{"compound": "Hf2 O8 Si1 Sn1", "space_group": "I-4m2", "method": "PBE", "directional harmonic mean hole mass ⟨1/m_h*⟩⁻¹ [m0]": 3.572, "shear modulus (VRH average) [GPa]": 61.33, "Hill-averaged Young's modulus [GPa]": 166.6, "single-crystal elastic constant C11 [GPa]": 272.7, "single-crystal elastic constant C12 [GPa]": 147.8}
{"compound": "As3 In4 Sb1", "space_group": "P-43m", "method": "PBEsol", "remark": "doubtful", "min. optical phonon freq. at Γ (imag. as negative) [1/cm]": 44.59}
{"compound": "Mg2 S1 Se6 Sn1", "system": "sheet", "method": "revPBE", "remark": "doubtful", "IP [eV]": 6.13}
{"compound": "H3 V1 Zr1", "space_group": "Cmcm", "method": "optB88-vdW", "total magnetic moment per atom [μB per atom]": 0.11}